Calculated properties

## Ir₄CoAl₅ intermetallic [P4/mmm], +1.2% equibiaxial strain in (001)
SevenNet-0 (machine-learned potential) results
volume: 13.3 Å³ per atom

## RuAl₄Ni₅ intermetallic [P3m1]
r²SCAN results
remark: doubtful
volume: 12.6 Å³ per atom

## CaBi₂TiO₆ (calcium bismuth titanium oxide) [P6̄m2]
HSE results
volume: 14.9 Å³ per atom

## pyrite PtN₂, -0.5% equibiaxial strain in (111)
N12 results
volume: 9.1 Å³ per atom

## NaIn₄I₅ (sodium indium iodide) [R3̄m], +1.2% equibiaxial strain in (0001)
GGA-PBEsol results
volume: 38.5 Å³ per atom

## WSnS₄ (tungsten tin sulfide) [Cm]
rVV10 results
volume: 21.9 Å³ per atom

## BaCa3Rh6Cu2 [R3m], -2.4% uniaxial strain along [0001]
GGA-PBEsol results
volume: 17.3 Å³ per atom

## Pt₂NiGa intermetallic [P4/mmm]
GGA-PBEsol results
volume: 13.5 Å³ per atom

## MgZrF6 [P4/mmm], +2.4% biaxial strain in the (001) plane
r2SCAN+SOC results
volume: 17.4 Å³ per atom

## Pb₂HfZrF₁₂ (lead hafnium zirconium fluoride) [C222]
HSE results
volume: 14.2 Å³ per atom

## Nb₂AlMo intermetallic [Fm3̄m]
r²SCAN results
volume: 16.8 Å³ per atom

## WCo₄NiSi₉ (tungsten cobalt nickel silicide) [R3m], -3.6% strain applied along the [11̄00] axis
MACE-MPA-0 (machine-learned potential) results
volume: 13.2 Å³ per atom

## Mg₂ZnAl₂ intermetallic [P2/m]
HSEsol+SOC results
volume: 18.3 Å³ per atom

## Ca2LuAu7P3 [I-4m2]
GGA-PBEsol results
volume: 19.3 Å³ per atom

## Ba₆Bi₃N₂ (barium bismuth nitride) [I4/mmm]
PET-MAD-S 1.6 (machine-learned potential) results
volume: 37.6 Å³ per atom

## Pb2SSe [P4/nmm]
r2SCAN+rVV10 results
volume: 27.7 Å³ per atom